Within r2SCAN, the (101) surface of BiAlS2 [P2/c] is found to have a vacuum work function of 4.7 eV.

a (100)-oriented Co4 Fe5 Si1 surface [No. 65] was studied in r2SCAN, where its vacuum work function equals 4.8 eV.

a (110)-oriented Au1 Hf1 In1 Pd1 surface [No. 216] was studied in r2SCAN, where its vacuum work function equals 4.4 eV.

a (010)-oriented As1 Hf1 N1 surface [No. 63] was studied in r2SCAN, where its vacuum work function equals 5.0 eV.

Within r2SCAN, a (101)-oriented Pd1 Y1 surface [No. 63] is found to have a vacuum work function of 3.3 eV.

a (112)-oriented Cu1 Ge1 Ti1 surface [No. 62] was studied in r2SCAN, where its vacuum work function equals 4.5 eV.

Within r2SCAN, a (010)-oriented Be2 Si3 Sr3 Zn1 surface [No. 63] is found to have a vacuum work function of 3.4 eV.

a (110)-oriented Os2 Si1 Ta1 surface [No. 225] was studied in r2SCAN, where its vacuum work function equals 4.7 eV.

Within r2SCAN, the (010) surface of ZrNiH3 [Cmcm] (no spin) is found to have a vacuum work function of 3.1 eV.

Within r2SCAN, the (010) surface of Ba3SrSn2RuO10 [Cmmm] is found to have a vacuum work function of 2.5 eV.

a (11-20)-oriented C6 Hf1 Mo3 Ti2 surface [No. 193] was studied in r2SCAN, where its vacuum work function equals 3.8 eV.

Within r2SCAN, the (101) surface of TaW2Co2NiB3 [Pnma] (no spin) is found to have a vacuum work function of 4.9 eV.

The (01-13) surface of Nb2C [P-3m1] was studied in r2SCAN+rVV10, where its vacuum work function equals 3.9 eV.

a (3-2-12)-oriented Ag1 Pt7 Y6 surface [No. 148] was studied in r2SCAN, where its vacuum work function equals 3.5 eV.

Within r2SCAN, the (151) surface of Eu4ZrN4 [C2/c] is found to have a vacuum work function of 2.2 eV.

Within r2SCAN, a (021)-oriented Pt2 Rh1 Si1 surface [No. 63] is found to have a vacuum work function of 4.9 eV.

Within r2SCAN, a (001)-oriented Ac4 Ge6 Mg7 surface [No. 12] is found to have a vacuum work function of 2.7 eV.

Within r2SCAN, a (121)-oriented B4 Nb2 Ta1 surface [No. 71] is found to have a vacuum work function of 4.3 eV.

a (121)-oriented orthorhombic Fe3B surface was studied in r2SCAN, where its vacuum work function equals 4.5 eV.

Within r2SCAN, a (100)-oriented As1 Pt3 Te2 surface [No. 63] is found to have a vacuum work function of 4.6 eV.

Within r2SCAN, a (101)-oriented Si1 Ti1 Zr2 surface [No. 86] is found to have a vacuum work function of 3.7 eV.

Within r2SCAN, a (010)-oriented Sb1 Sn1 Y2 surface [No. 63] is found to have a vacuum work function of 4.1 eV.

a (110)-oriented Li1 Pt1 Zn2 surface [No. 225] was studied in r2SCAN+rVV10, where its vacuum work function equals 4.4 eV.

The (11-2) surface of Sc4TaC4 [C2/m] was studied in PBEsol, where its vacuum work function equals 3.6 eV.